First-principles data

crystal; symmetry; case; method; net magnetic moment [μB per atom]
Ba2IrNiO6; Fm-3m; +2% biaxial strain in the (001) plane; r2SCAN+rVV10; 0.50